DFT results

With r2SCAN on HSE06 geometries, we obtain for the B-vacancy pair (B_{Si}–V_{N}) in β-Si3N4 (P63/m) (charge -1, spin 1/2, on the N site with 3 Si at a mean 1.73 Å, about Cs symmetry, nucleus: N with 3 Si at 1.73 to 1.74 Å, 4.3 Å from the atom with the most spin, mean of 2 alike) (remark: this charge is never the stable one; in a test radical the isotropic part was over 25% off the all-electron value) a ¹⁴N Fermi contact hyperfine constant of 4.64 MHz and a dipolar hyperfine coupling T of ¹⁴N (A∥ = A_iso + 2T) of 0.19 MHz.